DFT results

InGaZnO4 in the amorphous phase, O atom (bonded to 2 In, 1 Ga and 1 Zn; 3.67 Å from the defect) at interstitial H (charge -1; as a hydroxyl; nearest metals Ga at 2.6 Å, Zn at 2.6 Å, Zn at 2.8 Å, In at 2.9 Å and In at 3.1 Å) by HSE06 on r2SCAN geometries (remark: such values missed their lab check; a learned potential made the glass; metals trap two of the electrons, and in HSE06 such forms are almost never as stable as charge +1) => quadrupole coupling C_Q of ¹⁷O 4.11 MHz